Simulation summary

Task: estimate the r²SCAN result for a Hf substitutional on vanadium in L12 Co3V (on 1 of 8 sublattice sites).
Answer: density of states N(E) averaged over approximately EF ± 0.4 eV 0.841 states/eV per atom

Task: estimate the GGA-PBEsol result for Mn4WNb5 (space group P4/mmm, #123) (remark: without LO-TO splitting).
Answer: highest optical phonon frequency at Γ 287 1/cm

Q: What does r²SCAN give for Hg2Zn3Se2Te3 (space group Cm)?
A: The a-axis lattice constant is 7.524 angstrom, the b is 4.344 angstrom and the lattice constant c is 17.84 angstrom.

Task: estimate the WC result for the (100) surface of MgZr2Sn (space group I4/mmm) (8.6 Å film) (remark: doubtful: it includes the strain energy of another functional's geometry).
Answer: E_surf 1.50 J m-2

Task: estimate the MACE-MPA-0+D3(BJ) (machine-learned potential) result for an Ir substitutional on Pd in Cu3Au-type SnPd3 (on 1 of 24 sublattice sites).
Answer: substitution energy E_sub 1.11 eV

Q: What does LDA give for a neutral Se antisite on the Pt site (next to 6 Se) in Pt2Sn2SSe7 (space group P1, #1) (relative to the pure elements, supercell of 36 atoms) (remark: doubtful: it includes the strain energy of another functional's geometry)?
A: The ΔEf is 1.57 eV.

Q: What does optB88-vdW give for AlLa5Mg4 (space group P4/mmm, #123)?
A: The density of states N(E) averaged over approximately EF ± 0.4 eV is 0.957 states/eV per atom.

Q: What does HSE06 give for the (10-10) facet of diiron silicide (space group P-62m, #189) (22.2 Å thin film) (remark: doubtful: it includes the strain energy of another functional's geometry)?
A: The E_surf is 1.83 J m-2.